Formula  Symmetry  System  Functional  Lower vibrational energy ħω of H perpendicular to the migration path (host atoms fixed) [meV]  Vibrational quantum of H for the higher of two modes orthogonal to the reaction coordinate (rigid host) [meV]
titanium silicon carbide (Ti3SiC2)  P63/mmc  diffusion of interstitial H, highest saddle point for diffusion in the (001) plane, H coordinated by 2 Si and 1 Ti  r2SCAN  100  152